Task: estimate the r2SCAN result for RaSnO3 [Pm-3m].
Answer: nearest neighbours (Sn–O) 2.09 Å and nearest neighbours (Ra–O) 2.96 Å